Calculations on neutral V_Se (site 2 of 2) in La6PtS2Se3 (space group No. 2) (36 atoms per supercell) with PBEsol yield a D(E) averaged from about 0.4 eV below to about 0.4 eV above EF of 0.672 states/eV per atom.